LaMn10Si2 [C2] by r²SCAN => orbital-resolved DOS at EF for La 5d (eV⁻¹ per La atom) 0.62, orbital-resolved DOS at EF for La 4f (eV⁻¹ per La atom) 0.099, orbital-resolved DOS at EF for Mn 3d (eV⁻¹ per Mn atom) 0.67, orbital-resolved DOS at EF for Si 3p (eV⁻¹ per Si atom) 0.23
Hf8C5N3 [R-3m] by r²SCAN => orbital-resolved DOS at EF for Hf 5d (eV⁻¹ per Hf atom) 0.27, orbital-resolved DOS at EF for C 2p (eV⁻¹ per C atom) 0.11, orbital-resolved DOS at EF for N 2p (eV⁻¹ per N atom) 0.11